We ran optB88-vdW//r²SCAN+rVV10 on the reaction MoCl5 → MoCl4* + Cl* at a full inhibitor layer of methanethiol (bound by MeSH → CH3S* + ½ H2; 7.8 per nm²) on clean Mo(110) (simulation cell cross-section 1.54 nm²) (remark: not checked against measurements; a product has no bond to the surface, and might desorb) and found that its ΔE_rxn (separated reactants → adsorbed products) is -1.00 eV. When detachment of the CCHCHCHCH ring from Ru(cyclo[CCHCHCHCH])(C2H5)(CO)2* on Ru(0001), with the ring and Ru(C2H5)(CO)2 both remaining adsorbed is calculated with rev-vdW-DF2 (remark: this method puts whole depositions too far uphill; a ligand is bound by another atom than usual), the energy of reaction with all species adsorbed separately is 0.67 eV.